DFT results

Compound & Symmetry & Theory & r2SCAN electron mean free path at 300 K [nm] \\
\hline
rhombohedral Be3SiV2 & R-3m, No. 166 & phonons alone in r2SCAN, at 300 K & 40.5 \\
tetragonal GeHfTe & P4/nmm, No. 129 & phonons alone in r2SCAN, at 300 K & 17.9 \\